Computed values

[PBEsol] wurtzite GaN with 8.33% Mg and 8.33% Ti on the cation sublattice, (0001)-oriented film at 0% epitaxial strain, biaxial, one Ga40Mg4Ti4N48 special quasirandom structure, uniform switching through the hexagonal layered (h-BN-type) phase (remark: not checked against measurements): switching barrier = 432.1 meV per formula unit, energy of the reversed state relative to the start, with the dopants left in place = 3.0 meV per formula unit, spontaneous polarization (half the charge switched along c) = 130.6 μC/cm²
[r2SCAN] wurtzite GaN with Zn on 16.7% of the cation sites and Si on 16.7% of the cation sites, (0001) film at -2% biaxial strain, one quasi-random Ga32Zn8Si8N48 cell, lowest unconstrained path found for polarization reversal in 48 formula units (remark: not checked against measurements): switching barrier = 114.6 meV per formula unit
[r2SCAN] polar orthorhombic (Pca21) Hf0.25Zr0.75O2 with uncompensated vacancies on 3.12% of the O sites, stress-free, one quasi-random Zr24Hf8O62 cell, uniform polarization reversal with oxygen crossing the cation planes, through Pbcm (remark: not checked against measurements; a harder search found a lower structure): switching barrier = 136.9 meV per formula unit, energy of the reversed state relative to the start, with the dopants left in place = 3.7 meV per formula unit
[PBEsol] wurtzite ZnO with 16.7% Na and 16.7% Ga on the cation sublattice, zero stress, one Zn32Na8Ga8O48 SQS supercell, coherent switching path through the planar layered-hexagonal structure (remark: not checked against measurements): switching barrier = 76.3 meV per formula unit, energy of the reversed state relative to the start, with the dopants left in place = -3.7 meV per formula unit, spontaneous polarization (half the charge switched along c) = 82.3 μC/cm²
[PBEsol] polar orthorhombic (Pca21) ZrO2 with Tm on 6.25% of the cation sites and compensating vacancies on 1.56% of the O sites, stress-free, one quasi-random Zr30Tm2O63 cell, lowest unconstrained path found for polarization reversal in 32 formula units (remark: not checked against measurements): switching barrier = 26.5 meV per formula unit
[LDA] ferroelectric orthorhombic ZrO2 (space group Pca21) with 1.56% of the anion sites occupied by N and 1.56% by F, stress: 0, cell: Zr32O62NF, polarization switching: homogeneous, path: via tetragonal (remark: not checked against measurements): switching barrier = 38.3 meV per formula unit, energy of the reversed state relative to the start, with the dopants left in place = 2.4 meV per formula unit, spontaneous polarization (half the charge switched along c) = 54.5 μC/cm²
[HSE06 on r2SCAN+rVV10 geometries] polar o-Hf0.5Zr0.5O2 co-doped on the cation sublattice with Sr (6.25%) and Ta (12.5%), stress-free, single Hf13Zr13Ta4Sr2O64 special quasirandom structure, collective polarization reversal through the nonpolar tetragonal intermediate (remark: not checked against measurements): switching barrier = 47.5 meV per formula unit
[r2SCAN+rVV10] polar orthorhombic Hf0.5Zr0.5O2 (space group 29) with cation-site Be at 3.12% and compensating O vacancies on 1.56% of the O sublattice, (111) layer under equibiaxial strain of 0%, one Zr16Hf15BeO63 special quasi-random cell, domain-wall-free polarization reversal through the tetragonal phase (remark: not checked against measurements; the tetragonal structure is distorted): switching barrier = 43.6 meV per formula unit, energy of the reversed state relative to the start, with the dopants left in place = 17.4 meV per formula unit, spontaneous polarization (half the charge switched along c) = 46.8 μC/cm², spontaneous polarization (normal to the film) = 27.3 μC/cm²
[HSE06 on r2SCAN+rVV10 geometries] Pca2₁ Hf0.5Zr0.5O2 with 3.12% Al on cation sites and 1.56% H on anion sites, zero stress, single Zr16Hf15AlO63H SQS, homogeneous polarization switching via Pbcm, O ions crossing the cation planes (remark: not checked against measurements): switching barrier = 178.6 meV per formula unit
[PBEsol] Pca2₁ ZrO2, (101) film, -1% biaxial strain, homogeneous switching via Pbcm with O crossing the cation planes (remark: not checked against measurements): switching barrier = 127.4 meV per formula unit, spontaneous polarization (half the charge switched along c) = 65.1 μC/cm²
[r2SCAN+rVV10] polar orthorhombic HfO2 (space group 29) with cation-site Ca at 6.25% and compensating O vacancies on 3.12% of the O sublattice, (111) layer under equibiaxial strain of 0%, one Hf30Ca2O62 special quasi-random cell, domain-wall-free polarization reversal through the tetragonal phase (remark: not checked against measurements; the tetragonal structure is distorted): switching barrier = 58.3 meV per formula unit, energy of the reversed state relative to the start, with the dopants left in place = 42.7 meV per formula unit, spontaneous polarization (half the charge switched along c) = 44.7 μC/cm², spontaneous polarization (normal to the film) = 25.9 μC/cm²
[PBEsol] wurtzite-structure AlN with 6.25% cation-site occupancy by silicon and 2.08% charge-compensating metal-site vacancies, (0001)-oriented film at -1% epitaxial strain, biaxial, one Al44Si3N48 special quasirandom structure, uniform switching through the hexagonal layered (h-BN-type) phase (remark: not checked against measurements): switching barrier = 442.5 meV per formula unit, energy of the reversed state relative to the start, with the dopants left in place = -0.2 meV per formula unit, spontaneous polarization (half the charge switched along c) = 140.4 μC/cm²
[r2SCAN] wurtzite Al0.75Sc0.25N doped with O (6.25% of anion sites), charge-compensated by cation vacancies (2.08% of cation sites), (0001)-oriented film at +2% epitaxial strain, biaxial, one Al35Sc12N45O3 special quasirandom structure, uniform switching through the hexagonal layered (h-BN-type) phase (remark: not checked against measurements): switching barrier = 171.8 meV per formula unit, energy of the reversed state relative to the start, with the dopants left in place = 9.7 meV per formula unit
[PBEsol] polar o-HfO2 co-doped on the cation sublattice with Al (12.5%) and W (6.25%), σ = 0, one Hf26Al4W2O64 SQS supercell, coherent polarization reversal with polar/spacer layer exchange (remark: not checked against measurements): switching barrier = 15.8 meV per formula unit, energy of the reversed state relative to the start, with the dopants left in place = -22.9 meV per formula unit, spontaneous polarization (half the charge switched along c) = 37.7 μC/cm²
[HSE06 on r2SCAN+rVV10 geometries] wurtzite Al0.75Sc0.25N with Hf on 4.17% of the cation sites and C on 4.17% of the anion sites, stress-free, one quasi-random Al34Sc12Hf2C2N46 cell, uniform polarization reversal through the layered hexagonal structure (remark: not checked against measurements): switching barrier = 102.8 meV per formula unit
[r2SCAN] Lu-substituted wurtzite GaN (33.3% cation-site substitution), (0001)-oriented film at 0% epitaxial strain, biaxial, one Ga32Lu16N48 special quasirandom structure, uniform switching through the hexagonal layered (h-BN-type) phase (remark: not checked against measurements): switching barrier = 342.1 meV per formula unit, energy of the reversed state relative to the start, with the dopants left in place = 1.6 meV per formula unit, spontaneous polarization (half the charge switched along c) = 111.4 μC/cm²
[r2SCAN] wurtzite AlN with Be on 16.7% of the cation sites and Sn on 16.7% of the cation sites, stress-free, one quasi-random Al32Be8Sn8N48 cell, lowest unconstrained path found for polarization reversal in 48 formula units (remark: not checked against measurements): switching barrier = 71.7 meV per formula unit
[r2SCAN] wurtzite-structure Al0.75Sc0.25N with 6.25% cation-site occupancy by zirconium and 2.08% charge-compensating metal-site vacancies, (0001) film, εxx = εyy = -1%, single SQS cell (Al32Sc12Zr3N48), lowest unconstrained switching pathway found, 48 f.u. switched (remark: not checked against measurements): switching barrier = 62.7 meV per formula unit
[r2SCAN+rVV10] polar orthorhombic Hf0.5Zr0.5O2 (space group 29) with cation-site Lu at 6.25% and compensating O vacancies on 1.56% of the O sublattice, (001) layer under equibiaxial strain of -2%, one Hf15Zr15Lu2O63 special quasi-random cell, domain-wall-free switching with interchange of spacer and polar sublayers (remark: not checked against measurements): switching barrier = 54.2 meV per formula unit, energy of the reversed state relative to the start, with the dopants left in place = 20.1 meV per formula unit, spontaneous polarization (half the charge switched along c) = 55.0 μC/cm²
[r2SCAN] polar orthorhombic (Pca21) Hf0.5Zr0.5O2 with Sr on 6.25% of the cation sites and Nb on 12.5% of the cation sites, stress-free, one quasi-random Hf13Zr13Nb4Sr2O64 cell, lowest unconstrained path found for polarization reversal in 32 formula units (remark: not checked against measurements; its saddle is one of uniform reversal): switching barrier = 24.7 meV per formula unit
[r2SCAN+rVV10] polar o-HfO2 co-doped on the cation sublattice with Sr (6.25%) and W (6.25%), σ = 0, one Hf28Sr2W2O64 SQS supercell, coherent polarization reversal with polar/spacer layer exchange (remark: not checked against measurements; another path to the same state is lower): switching barrier = 53.0 meV per formula unit
[r2SCAN+rVV10] polar orthorhombic ZrO2 (space group 29) with cation-site Zn at 3.12% and compensating O vacancies on 1.56% of the O sublattice, uniform cation-plane-crossing switching path through Pbcm (oxygen crosses), (001) film, ε_biax = 0%, one quasirandom Zr31ZnO63 cell (remark: not checked against measurements): switching barrier = 124.9 meV per formula unit, energy of the reversed state relative to the start, with the dopants left in place = 0.0 meV per formula unit, spontaneous polarization (half the charge switched along c) = 65.9 μC/cm²
[PBEsol] polar o-HfO2 co-doped on the cation sublattice with Sr (6.25%) and Mo (6.25%), zero stress, single Hf28Sr2Mo2O64 SQS, homogeneous polarization switching via Pbcm, O ions crossing the cation planes (remark: not checked against measurements): switching barrier = 138.1 meV per formula unit, energy of the reversed state relative to the start, with the dopants left in place = 3.2 meV per formula unit, spontaneous polarization (half the charge switched along c) = 68.6 μC/cm²
[LDA] polar orthorhombic Hf0.5Zr0.5O2 (space group 29) with cation-site Ca at 6.25% and compensating O vacancies on 3.12% of the O sublattice, uniform cation-plane-crossing switching path through Pbcm (oxygen crosses), (001) film, ε_biax = 0%, one quasirandom Hf15Zr15Ca2O62 cell (remark: not checked against measurements): switching barrier = 143.8 meV per formula unit, energy of the reversed state relative to the start, with the dopants left in place = 1.0 meV per formula unit, spontaneous polarization (half the charge switched along c) = 64.3 μC/cm²
[PBEsol] polar orthorhombic HfO2 (space group 29) with cation-site Lu at 6.25% and compensating O vacancies on 1.56% of the O sublattice, (001) film, εxx = εyy = 0%, single SQS cell (Hf30Lu2O63), lowest unconstrained switching pathway found, 32 f.u. switched (remark: not checked against measurements; the path passes a structure below both polar states): switching barrier = 30.8 meV per formula unit
[HSE06 on r2SCAN+rVV10 geometries] polar orthorhombic (Pca21) HfO2 with Mg on 6.25% of the cation sites and compensating vacancies on 3.12% of the O sites, (111) film at +2% biaxial strain, one quasi-random Hf30Mg2O62 cell, uniform polarization reversal through the tetragonal structure (remark: not checked against measurements; the tetragonal structure is distorted): switching barrier = 33.4 meV per formula unit
[r2SCAN] polar orthorhombic Hf0.5Zr0.5O2 (space group 29) with cation-site Ba at 6.25% and compensating O vacancies on 3.12% of the O sublattice, (001) film, εxx = εyy = +2%, single SQS cell (Hf15Zr15Ba2O62), lowest unconstrained switching pathway found, 32 f.u. switched (remark: not checked against measurements): switching barrier = 29.9 meV per formula unit
[PBEsol] polar orthorhombic Hf0.25Zr0.75O2 (space group 29) with cation-site Sr at 6.25% and compensating O vacancies on 3.12% of the O sublattice, zero stress, single Zr23Hf7Sr2O62 SQS, homogeneous polarization switching via Pbcm, O ions crossing the cation planes (remark: not checked against measurements): switching barrier = 124.8 meV per formula unit, energy of the reversed state relative to the start, with the dopants left in place = 0.3 meV per formula unit, spontaneous polarization (half the charge switched along c) = 62.3 μC/cm²
[LDA] polar o-ZrO2 co-doped on the cation sublattice with La (12.5%) and W (6.25%), stress-free, single Zr26La4W2O64 special quasirandom structure, collective polarization reversal through the nonpolar tetragonal intermediate (remark: not checked against measurements; probably an upper bound; the tetragonal structure is distorted): switching barrier = 10.5 meV per formula unit
[r2SCAN] Cd-substituted wurtzite ZnO (25% cation-site substitution), (0001) film, εxx = εyy = -3%, single SQS cell (Zn36Cd12O48), lowest unconstrained switching pathway found, 48 f.u. switched (remark: not checked against measurements): switching barrier = 65.1 meV per formula unit
[r2SCAN] Mg-substituted wurtzite BeO (16.7% cation-site substitution), zero stress, one Be40Mg8O48 SQS supercell, coherent switching path through the planar layered-hexagonal structure (remark: not checked against measurements): switching barrier = 238.5 meV per formula unit, energy of the reversed state relative to the start, with the dopants left in place = -0.1 meV per formula unit
[LDA] polar o-ZrO2 co-doped on the cation sublattice with Si (3.12%) and Sn (3.12%), stress-free, single Zr30SiSnO64 special quasirandom structure, collective polarization reversal through the nonpolar tetragonal intermediate (remark: not checked against measurements): switching barrier = 15.1 meV per formula unit, energy of the reversed state relative to the start, with the dopants left in place = 9.8 meV per formula unit, spontaneous polarization (half the charge switched along c) = 46.1 μC/cm²